[rev-vdW-DF2] SrCa5S2Se4 (C2/m) (remark: doubtful: it includes the strain energy of another functional's geometry): mixing energy relative to Sr3SSe2 and Ca3SSe2 in the Immm structure = 8.036 meV atom⁻¹
[DFT (LDA)] NbMn4In (F-43m) (remark: doubtful): V/N = 12.7 Å³/atom
[TPSS] ZnPb3Te4 (P-43m): V/N = 43.3 Å³/atom
[MACE-MPA-0 (machine-learned potential)] ordered In0.5Al0.5P0.375As0.625 (Cm): lowest zone-center optical phonon frequency (negative if imaginary) = 46.50 cm⁻¹
[DFT-HSE06] RuIn3 (P42/mnm), +3.6% shear deformation between [001] and [110]: computed bandgap = 0.53 eV
[PBEsol+SOC] CoTiNi2N (P4/mmm) (remark: doubtful): density of states within about 0.4 eV of the Fermi energy = 1.392 states/eV per atom, largest atomic spin magnetic moment = 0.002 μB
[DFT-PBEsol] ordered CaS0.5Se0.5 (P4/mmm), +0.75% (001) biaxial strain: V/N = 24.1 Å³/atom
[DFT (LDA)] ordered In0.5Al0.5N (Pmm2): V/N = 12.5 Å³/atom
[MS2] NaCaSeCl (R3m) (remark: doubtful): directional harmonic mean hole mass ⟨1/m_h*⟩⁻¹ = 0.998 mₑ
[DFT-r2SCAN] Hf2SnSb3 (P-4m2): density of states within about 0.2 eV of the Fermi energy = 0.338 states/eV per atom, direction-averaged ω_p = 3.637 eV, Drude ħω_p (ab-plane component) = 4.170 eV, c-axis Drude plasma frequency = 2.217 eV, bulk resistivity × MFP, directional mean = 25.20 10⁻¹⁶ Ω m², ρ_0λ within the basal plane = 20.08 10⁻¹⁶ Ω m²
[DFT (LDA)] Co3Ge (Pm-3m): net magnetic moment μ = 0.28 Bohr magnetons per atom
[SevenNet-0 (machine-learned potential)] InYO2 (P63/mmc) (remark: doubtful: it relaxed to a cell whose proportions differ from the given one's by over 8%): ΔE_f = -1.62 eV/atom